DFT results

| crystal | space group | case | theory | remark | result |
|---|---|---|---|---|---|
| rhombohedral O₄Sc₂Zn | R3m, no. 160 | Zn_Sc⁰ center (4-fold site), pure-element reservoirs, 28-atom supercell | PET-OMat-S (machine-learned potential) | - | E_form 6.33 eV |
| RbKI2O6 | Pm | neutral O vacancy (1-fold site), 30-atom cell | r2SCAN+D3(BJ)-ATM | - | calculated max. energy gap near E_F 2.267 eV; calculated occupied-unoccupied gap 2.267 eV |
| orthorhombic AuSiY | Pnma, no. 62 | Oᵢ⁰ center, 24-site supercell | HSE12s | - | mean density of states in a window of roughly ±0.4 eV centred on E_F 0.248 states/eV per atom |
| tetragonal Ge₃LaPt | I4mm, no. 107 | - | SevenNet-l3i5 (machine-learned potential) | - | lowest zone-center optical phonon frequency (negative if imaginary) 60.00 cm-1 |
| orthorhombic BiClO₂Pb | Cmcm, no. 63 | (110)-oriented surface, 5.1 Å thick film | HSEsol | - | ionization potential (IP) 6.06 eV |
| Ti2ZnGe3 | Amm2 | (010) surface, 5.5 Å film | r2SCAN | doubtful: the cell's symmetry or starting geometry may have kept it from a lower structure | vertical distance between the film's topmost and bottommost nuclei 3.945 angstrom |
| trigonal CoNi₂Pd | P3m1, no. 156 | - | r2SCAN | - | calculated energy band gap 0.00 eV |
| tetragonal AgAu₂ | I4/mmm, no. 139 | (001)-oriented surface, 6.1 Å thick film | r2SCAN | - | mean density of states in a window of roughly ±0.2 eV centred on E_F 0.316 states/eV per atom |
| tetragonal Mo₆TiV | P4/mmm, no. 123 | Sn_V center, substituted fraction x = 1/4 | PBEsol | - | ΔE_sub 1.30 eV |
| SrSn2Te3 | C2/m | - | r2SCAN | - | a-axis length 7.950 angstrom; unit-cell edge length b 13.87 angstrom; c-axis lattice parameter 4.595 angstrom; ρ 5.686 g/cm^3; avg. NN distance r_NN 3.214 angstrom; conventional-cell β 125.3 deg |
| hexagonal Au₂GaMg | P6₃/mmc, no. 194 | (10-10)-oriented surface, 3.8 Å thick film | PBEsol | - | γ_surf 1.32 J/m^2 |
| MgTiPt6 | P4/mmm | - | WC | - | mean density of states in a window of roughly ±0.4 eV centred on E_F 0.591 states/eV per atom |
| tetragonal FePd₃ | I4/mmm, no. 139 | Fe_Pd⁰ center (site 3 of 3), 32-site supercell | HSE06 | - | mean density of states in a window of roughly ±0.4 eV centred on E_F 0.331 states/eV per atom; spin polarization near the Fermi level -43.81 %; net magnetic moment of the simulation cell (spin only) 38.69 μB; largest atomic spin magnetic moment 3.829 μB |
| monoclinic CuF₄Pb | C2/m, no. 12 | (010)-oriented surface, 11.5 Å thick film | optPBE-vdW | - | largest atomic spin magnetic moment 0.680 μB |
| Y6S3Te5Se | Cm | - | HSE06+D3(BJ) | - | calculated energy band gap 1.94 eV |
| monoclinic GeO₈Sc₄ | C2/m, no. 12 | (100)-oriented surface, 10.1 Å thick film | r2SCAN+D3(BJ) | - | ionization potential (IP) 8.52 eV |